Calculated properties

Formula; Method; Remark; Nearest-neighbour Li–W distance in charge state 0 [Å]; q_Bader(Li), charge state 0 [e]; Nearest-neighbour Li–W distance in charge state -1 [Å]; q_Bader(Li), charge state -1 [e]; Total magnetic moment (spin only) in charge state -2 [Bohr magnetons]; Nearest-neighbour Li–W distance in charge state -2 [Å]
Li interstitial inside the layer of free-standing monolayer 2H-WSe2; HSE06; "the same atoms are lower as another defect; such sites, shapes and spins missed their lab check"; 2.26; 0.79; 2.26; 0.79; 1; 2.26